half-Heusler LiInSn, r2SCAN-relaxed structure | HSE06 + Boltzmann transport with a constant mean free path (remark: the same calculation in r2SCAN missed its lab check; its Fermi surface is small, so slight doping could change this greatly) | apparent carrier concentration from the magnitude of the mean Hall coefficient at 295 K 0.0297 ×10²² cm⁻³ | μ_H(295 K) per nm of mean free path 4.14 cm² V⁻¹ s⁻¹
polar orthorhombic (Pca21) ZrO2 with N on 3.12% of the anion sites and H on 3.12% of the anion sites, stress-free, Zr32O60N2H2 cell, single domain, axis 1 the long one and 3 along the polarization as counted from fluorite | r2SCAN (remark: not checked against measurements) | stress-form piezoelectric constant (e33) -1.05 C m⁻² | stress-form piezoelectric constant (e31) -1.72 C m⁻² | stress-form piezoelectric constant (e32) -1.74 C m⁻² | stress-form piezoelectric constant (e15) -0.26 C m⁻² | stress-form piezoelectric constant (e24) 0.66 C m⁻²
(10-14) NiCl2, reaction Ni(N2H4)* + N2H4(g) → Ni(N2H4)2* at a top Ni atom (originally bonded to 5 Cl), 1.44 nm² supercell | HSE06-D3(BJ)//r2SCAN+rVV10 (remark: not checked against measurements) | energy of reaction for ligand uptake -1.63 eV
gaseous PtI3, name: platinum triiodide | ωB97M-V//ωB97X-D3(BJ) (remark: a ground state's spin is unsure) | energy of the rearranged cation relative to the cation at the neutral geometry -0.28 eV
gaseous GaEt3, name: triethylgallium (TEGa) | PBE0-D3(BJ)//ωB97X-D3(BJ) | vertical ionisation energy (VIE) 8.55 eV
HfO2 in the amorphous state, reaction Hf-O + H2O → Hf-OH + H-O of one molecule with one Hf-O bond, lowest value found among bonds of this type | r2SCAN+rVV10 (remark: this method missed its lab check on reaction energies; a learned potential made the glass; the search is unsure in glasses with a metal; the attacked bond doesn't fully break) | Δ_rE relative to the infinitely separated molecule and glass, negative if exoergic -1.42 eV
an adlayer of atomic O on Mo/Si-terminated tetragonal MoSi2(110), 1.25 nm² cell | harmonic free energies on optB88-vdW//rev-vdW-DF2 (remark: not checked against measurements; rough, and ignores reactions; a lower bound, as no denser layer was counted) | θ_eq at 200 °C and 10 Pa O2 16.8 per nm² | θ_eq at 300 °C and 10 Pa O2 16.8 per nm² | θ_eq at 400 °C and 10 Pa O2 16.8 per nm²
germanium Ge-Ge bond oxidation (aqueous, oxidizer H2O2, cluster model Ge(GeH3)2F-GeH3), microsolvated by 3 additional H2O, c(etchant) = 1 mol/L, oxidation in multiple steps | ωB97M-V/C-PCM//B3LYP-D4 (remark: this method missed its lab check; ωB97M-V's barriers for Ge and SiGe are far above those from measured etch rates) | maximum Gibbs energy rise from the reactants or any minimum to a later transition state at 25 °C 137.1 kJ mol⁻¹ | log10 of the Eyring rate constant per bond (s⁻¹) at 25 °C and 1 M etchant -11.2
wurtzite AlN alloyed with La at 25% of cation sites, with La filling contiguous (0001) planes in turn, Al36La12N48 supercell, cell shape and volume relaxed to zero stress | r2SCAN+rVV10 (remark: the cell is held, and may deform if free) | effective polar phonon frequency perpendicular to c 479 cm-1 | effective polar phonon frequency parallel to c 472 cm-1
RuCp2 adsorbed on β-Si3N4(0001) with 6.0 OH and 6.0 NH per nm², molecular adsorption, coverage 0.67 nm⁻² | RPBE-D3//r2SCAN+rVV10 (remark: not checked against measurements; the surface is metastable, as it has a lower form) | E_ad (negative values indicate attraction to the surface) -0.58 eV
one nitrogen atom introduced into the amorphous Ta36Si14N50 structure, in one cell, at the highest saddle of the easiest endless path, with nearby atoms Si 1.66, Ta 2.03, Ta 2.05 Å away | r2SCAN (remark: a learned potential made the glass; no mode is imaginary here, as the unstable one also moves the host) | lowest of the three normal-mode frequencies of nitrogen in a rigid host 189 cm-1 | N vibrational frequency (host atoms fixed, middle of three modes) 500 cm-1 | highest of the three local vibrational mode (LVM) frequencies of N in the frozen host 963 cm-1
gas-phase reaction PtBr → Pt + Br | a collision-limit estimate on ωB97M(2)//PBE0-D3(BJ) (remark: not checked against measurements; spin-orbit coupling is treated only roughly; a ground state's spin is unsure; the program warned about an electronic state) | maximum possible log10 k∞ at 200 °C, k∞ in s⁻¹ -13.9 | maximum possible log10 k∞ at 300 °C, k∞ in s⁻¹ -8.9 | maximum possible log10 k∞ at 400 °C, k∞ in s⁻¹ -5.4
amorphous Al2O3 with 7.2×10¹⁴ OH/cm², reaction O-H* + MoCl5 → O-MoCl4* + HCl at a full inhibitor layer of benzenethiol (bound by PhSH + OH* → C6H5S* + H2O; 2.7 per nm²), in-plane cell area 1.11 nm², pressure of the gas 10 Pa | transition-state theory on r2SCAN+rVV10 (remark: not checked against measurements; from a constrained structure, not a true saddle; one patch of a glass that a learned potential made; the slab has a lower form; with estimated vibrations) | log₁₀ of the Arrhenius prefactor for the surface reaction starting from the adsorbed state, in s⁻¹, at 400 °C 13.2 | log10 of the forward rate constant from the adsorbed state (s⁻¹) at 400 °C 1.4
B4 zinc monoxide, interstitial Li atom (Li_i), charge state +1 | r2SCAN | Li–O distance to the 3 nearest O neighbors 1.92 Å | Li–O bond-stretching force constant (3 nearest O neighbours) 2.2 eV/Å² | Li–Zn distance to the 3 nearest Zn neighbors 2.40 Å | Li–Zn bond-stretching force constant (3 nearest Zn neighbours) 2.8 eV/Å² | lithium–zinc separation for the 4th to 6th closest neighbouring zinc atoms 2.47 Å | radial spring constant between lithium and the 4th to 6th closest zinc atoms 2.3 eV/Å²
H on Se's site in free-standing monolayer 1T-ZrSe2 | HSE06 (remark: such sites, shapes and spins missed their lab check) | spin magnetic moment per supercell, charge state +1 0.0 μB | d_NN(H–Zr), q = +1 2.32 Å | Bader charge on H (q = +1) -0.66 e
Si(100)-(2×1) surface with two H per dimer (one on each atom) versus an amorphous SiO2 surface with 4.1 OH sites per nm², initial uptake of (2,4-dimethylpentadienyl)(ethylcyclopentadienyl)ruthenium with no inhibitor, at 10 Pa precursor | transition-state theory on r2SCAN+rVV10 (no better than guessing on published processes) (remark: this method missed its lab check on sticking probabilities; first steps on ideal surfaces, not a film's selectivity; one patch of a glass that a learned potential made; the slab has a lower form; this approach missed its lab check on selectivity; uptake on SiO2 is rough) | log10 of the uptake rate on H-terminated Si normalized to that on SiO2 at 250 °C -7.5 | log10 of the uptake rate on H-terminated Si normalized to that on SiO2 at 350 °C -7.2
initially clean Al(111) after adsorption of 4.8 S atoms per nm², removal of one surface atom as Al(g), 0.83 nm² supercell | RPBE//r2SCAN+rVV10 (remark: not checked against measurements; an upper bound) | lowest-energy removal cost among the sites examined, any ligands taken off the surface 3.56 eV
H-terminated Si(001)-(2×1) apart from the reaction site, with one Sb atom in the nearest equivalent top-layer site not bonded to the reaction site, reaction Cl* + H* → HCl(g) (recombinative desorption) at the two atoms of one dimer (Si-Cl and Si-H), no H on Sb, 2.36 nm² surface cell | r2SCAN+rVV10 | ΔE_ZPE of the reaction, with the products at infinite separation -0.08 eV
clean (111) surface of Cu2O, reaction Cu* + WF6(g) → [1 W in Cu's place, with 5 F adsorbed]* + CuF(g) at a top Cu atom (originally bonded to 1 O), 1.24 nm² supercell | rev-vdW-DF2//r2SCAN+rVV10 (remark: not checked against measurements; another spin state is close in energy; its electronic state is in doubt; the new atom lies far from the old one's site) | conversion energy ΔE_conv 1.46 eV
SnO2 (rutile, P4₂/mnm, clean (110) surface), reaction Sn* + SiCl4(g) → [1 Si in Sn's place]* + SnCl4(g) at a top Sn atom (originally bonded to 5 O), 1.29 nm² supercell | r2SCAN+rVV10 (remark: not checked against measurements; sensitive to the slab's thickness) | conversion energy ΔE_conv -0.42 eV
tetragonal (P42/nmc) Hf0.5Zr0.5O2 with Gd on 6.25% of the cation sites, Sc on 6.25% of the cation sites and compensating vacancies on 3.12% of the O sites, stress-free, one quasi-random Hf14Zr14Gd2Sc2O62 cell | r2SCAN+rVV10 (remark: not checked against measurements; the tetragonal cell is distorted, and is tetragonal only on average) | average high-frequency dielectric constant ε_∞ 4.84
atom of chlorine adsorbed on OH- and H-functionalized Ge(100)-2×1 (one of each on every dimer, OH groups aligned on the same side of the row), at an adsorbate coverage of 0.78 per square nanometre | r2SCAN+rVV10 (remark: not checked against measurements; a self-trapped state could be lower; the gap nearly closes, so it's sensitive to the cell and method) | E_ad (negative values indicate attraction to the surface) -2.07 eV | adsorption energy E_ads, with ½ E(Cl2) as the adsorbate reference -0.76 eV
LuSn2 (Cmcm, #63), r2SCAN cell and atomic positions, with b > a > c | PBEsol + Boltzmann transport with a constant mean free path (remark: the same calculation in r2SCAN missed its lab check; the mean Hall coefficient's sign depends on the scattering that is assumed) | low-field Hall coefficient R_0 for H ∥ a at T = 295 K 0.561 ×10⁻¹⁰ m³/C | ordinary Hall coefficient R_0 at 295 K in a weak field parallel to b (negative for electron-like carriers) -0.450 ×10⁻¹⁰ m³/C | low-field ordinary Hall coefficient R_H at 295 K for B ∥ c 0.160 ×10⁻¹⁰ m³/C | directional mean of the ordinary Hall coefficient for ω_cτ ≪ 1 at 295 K (R_H < 0 for electrons) 0.090 ×10⁻¹⁰ m³/C
In-Ga-Zn oxide (amorphous, 2:1:1 metal atomic ratio), O atom (bonded to 4 In at 2.11 to 2.27 Å), melt-quench model no. 2, without defects | HSE06 on r2SCAN geometries (remark: such values missed their lab check; a learned potential made the glass) | ¹⁷O C_Q -2.59 MHz